compound  space group  theory  result
Mg3TiAu4  #47  r2SCAN  G-modulus 38.0 GPa; elastic modulus 101 GPa; Poisson's ratio (μ) 0.34; density 10.9 g/cc; bulk modulus (K) 103 GPa; universal anisotropy index A^U 1.4
ordered Hg0.5Cd0.5Te  #156  HSE06  computed minimum vertical gap between the valence and conduction bands 0.61 eV; computed band gap with SOC 0.32 eV; computed Eg^dir (with SOC) 0.32 eV
SrAu2ZnIn  I-4m2  r2SCAN  CIE L* 87; color coordinate a* 0.00; CIELAB b* (+ yellow, − blue) 5; chroma C* 5
Y2ZrIr2  #71  r2SCAN  electronic DOS at the Fermi energy 0.73 per eV per atom
ZnSnF6 (zinc hexafluorostannate)  #148  r2SCAN  conduction-band effective mass 0.55 m₀
ZrNiIrSn  F-43m  r2SCAN  ε1 at 633 nm 13; imaginary part of the dielectric function at 633 nm 21
TaMo2Se6  C2/m  r²SCAN+rVV10  bare intraband plasma frequency ħω_p 1.52 eV; lowest principal unscreened plasma frequency 0.45 eV; lowest plasmon energy 21.07 eV; solar absorptance at zero transmittance 61 %; visible light transmission (VLT) through a 10 nm film 42 %; bandwidth of hyperbolic dispersion 0.00 eV
LaZnGeO  P4/nmm  r2SCAN  electronic DOS at the Fermi energy 0.31 per eV per atom
Pd8Ge2Se  #12  r2SCAN  average Bader volume of Pd 16.1 Å^3; average Bader volume of Ge 12.1 Å^3; average Bader volume of Se 16.9 Å^3
Ag(NH3)I  #11  r²SCAN+rVV10 shifted to the HSE06 gap  photon energy at which the direct absorption coefficient reaches 1 μm⁻¹ 3.59 eV; computed offset of the absorption onset above the band gap 0.42 eV; photon energy at which the direct absorption coefficient reaches 10 μm⁻¹ 4.44 eV; direct contribution to the absorption coefficient at 589 nm 0.00 per μm; ideal PCE at 0.5 μm absorber thickness (direct transitions only) 1.1 %
Na5PS4F2  #38  r2SCAN  VB1–VB2 splitting 0.29 eV
Sr3In4Ge2  #12  r2SCAN  average Bader volume of Sr 20.7 Å^3; average Bader volume of In 31.3 Å^3; average Bader volume of Ge 34.8 Å^3
Sr2Ni7P4  #31  r2SCAN  average Bader volume of Sr 17.3 Å^3; average Bader volume of Ni 12.4 Å^3; average Bader volume of P 17.2 Å^3
Ba3Rh2Hg2  #12  r2SCAN  CIE L* 75; color coordinate a* 0.00; CIELAB b* (+ yellow, − blue) 2; chroma C* 2
K2PuCl6  #12  r²SCAN+U  μ_0M_s 0.17 T
RhNbO4  #109  r2SCAN  Vzz(Rh) -7.17 ×10²¹ V/m²; electric field gradient asymmetry η at the rhodium nucleus 0.87; Vzz(Nb) 4.49 ×10²¹ V/m²; electric field gradient asymmetry η at the niobium nucleus 0.20; unsigned quadrupole coupling constant (QCC) of Nb 34.7 MHz; highest NQR transition frequency for Nb 5.77 MHz
Pa2AsON  P3m1  HSE06  largest unsigned sphere-projected magnetic moment among protactinium sites 0.34 μ_B
La2Ir4AuSn3  P-4m2  r2SCAN  plasma energy 3.18 eV; √⟨v_F²⟩ 3.98 ×10⁵ m/s; bulk resistivity × electron mean free path 21.1 ×10⁻¹⁶ Ω m²; smallest intraband plasma frequency 2.00 eV; ωp,max 3.64 eV; product of bulk resistivity and mean free path (ρ0λ) along the optimal axis 16.7 ×10⁻¹⁶ Ω m²
CuAl2  I41/amd  r2SCAN  reflectance (λ = 450 nm) 76 %; reflectance (λ = 550 nm) 75 %; reflectance (λ = 633 nm) 75 %; reflectance (λ = 650 nm) 75 %
Au3(AsF6)2F6  P21/c  HSE06  computed minimum vertical gap between the valence and conduction bands 2.72 eV; computed band gap with SOC 2.56 eV
Na3GaBr4  #65  r²SCAN+rVV10  electron occupation of the 4s subshell per gallium atom 1.9; centroid of the occupied Ga 4s PDOS (E_VBM = 0) -2.91 eV; electron occupation of the 4p subshell per gallium atom 1.0; electron occupation of the 4p subshell per bromine atom 5.6; centroid of the occupied Br 4p PDOS (E_VBM = 0) -2.34 eV
CaGa2Br8  #12  HSE06  computed minimum vertical gap between the valence and conduction bands 4.29 eV; computed band gap with SOC 4.15 eV; computed Eg^dir (with SOC) 4.15 eV
PbYSbI2  #156  r²SCAN+rVV10  NN Y–Sb separation 3.04 Å; NN Y–I separation 3.17 Å; NN Pb–Sb separation 3.20 Å; NN Pb–I separation 3.26 Å
Ba4Pt  #221  r2SCAN  λ at the reflectance dip 470 nm; reflectance at the dip 31 %